Computed values

With HISS, we obtain for interstitial H in amorphous In-Ga-O with an In/Ga atomic ratio of 2/1 (mean over sites, EF = E_CBM, vs. ½H2) (remark: a learned potential made the glass; not checked against measurements) a formation energy (charge +1) of -0.62 eV and a formation energy (charge -1, counting only the hydride at -1) of 0.90 eV. With CCSD(T)-corrected RPA+rSE//r2SCAN+rVV10, we obtain for H2O/α-cristobalite SiO2(101), surface groups: 2.4 OSiMe3 nm⁻² + 2.4 OH nm⁻² (adsorbed without dissociation, 0.61/nm²) (remark: not checked against measurements; one of several forms of this termination) an adsorption energy (negative if bound) of -0.71 eV. With rev-vdW-DF2, we obtain for HI* dissociation into H* and I* on the Si-terminated (10-11) surface of hexagonal MoSi2 (remark: not checked against measurements; the surface itself rearranges) a reaction energy (each species adsorbed separately) of -1.68 eV. With transition-state theory on optB88-vdW//r2SCAN+rVV10, we obtain for the reaction B2H6 → B2H5* + H* (opening one of the surface's Si-Si bonds) on Si(100)-(2×1):Cl with one Cl per dimer atom (10 Pa gas pressure, 1.18 nm² cell) (remark: r2SCAN+rVV10 missed its lab check on sticking probabilities; the product can fall back, so it assumes a further step that takes 1 s; with estimated vibrations) a log10 of the net rate per site in s⁻¹, ignoring competing reactions (150 °C) of -25.3, a log10 of the net rate per site in s⁻¹, ignoring competing reactions (250 °C) of -20.3, a log10 of the net rate per site in s⁻¹, ignoring competing reactions (350 °C) of -18.0 and a log10 of the net rate per site in s⁻¹, ignoring competing reactions (450 °C) of -17.1.